Computed values

r2SCAN predicts that Al2GeTi in I4/mmm has a reflectivity at 450 nm of 60 %, a reflectivity at 550 nm of 56 %, a reflectivity at 633 nm of 59 % and a reflectivity at 650 nm of 59 %. r2SCAN gives Mo4V3 in R-3 a computed E_gap of 0.00 eV. r²SCAN+rVV10 predicts that CLaY in C2/m has a mean Bader atomic volume of lanthanum of 29.6 Å^3, a mean Bader atomic volume of yttrium of 25.2 Å^3 and a mean Bader atomic volume of carbon of 20.2 Å^3. r²SCAN+U gives BiCrO6Te in P-31c an average chromium spin moment with its induced spin polarisation included of 3 μ_B. r2SCAN gives CuZn7 in Fm-3m a mean atoms-in-molecules (AIM) charge on Cu of -0.16 e and a mean atoms-in-molecules (AIM) charge on Zn of 0.02 e. r2SCAN predicts that FeRhTa4 in P4/mcc has an unsigned on-site spin magnetic moment (Fe, w/ SOC) of 1.38 μ_B and a total spin magnetic moment with spin-orbit coupling of 0.83 μB per formula unit. r2SCAN predicts that Li4Np3TiS8 in R-3m has a Np magnetic moment of 3.55 μ_B and a Ti magnetic moment of 1.02 μ_B. r²SCAN+U shifted to the HSE06 gap gives Mg30MnNbO32 in P4/mmm an ordinary index no at 589 nm (E ⊥ c) of 1.77 and a nc(589 nm) of 1.76. r2SCAN gives AgCu2La2 in Cmmm a per-atom electron population of the occupied Ag(4d) states of 9.8 and an occupied Ag 4d band centre relative to EF of -5.02 eV. r²SCAN+rVV10 predicts that C8H12Br4CuN6 in P21/c has an electron density-of-states effective mass of 11 m_0, a NC (300 K) of 9.2e+20 cm⁻³, a gap to the next-higher conduction band in the same spin channel of 0.00 eV, a hole effective mass mh* of 15 m_0, a hole density-of-states effective mass of 9.6 m_0 and a VB effective density of states at room temperature of 7.5e+20 cm⁻³. r2SCAN gives CaSc2Mg3 in P4/mmm an elastic stiffness constant C11 of 56.0 GPa, an elastic stiffness constant C12 of 34.4 GPa, an elastic stiffness constant C13 of 33.2 GPa, an elastic stiffness constant C33 of 53.2 GPa, an elastic stiffness constant C44 of 42.8 GPa and an elastic stiffness constant C66 of 46.8 GPa. r²SCAN+rVV10 gives C15H18BrNO3 in P21 a size of the Br NMR quadrupolar coupling CQ of 550 MHz and a highest Br NQR frequency of 275 MHz. r2SCAN predicts that La7Y2 in P-31m has an Y magnetic moment of 0.56 μ_B. r2SCAN predicts that the Mössbauer signal from 197Au nuclei in AgAuZn4 in F-43m has a quadrupole splitting (QS) at the Au site of 0.00 mm/s. r2SCAN predicts that MgSc8 in Fmmm has a d(log moment)/d(log volume) of 0.08 and a bulk modulus of elasticity of 53.5 GPa. r2SCAN predicts that SrAgGa2Sn in Imm2 has a real part of the relative permittivity at 633 nm of 5.3 and an optical dielectric constant (imaginary part, 633 nm) of 25.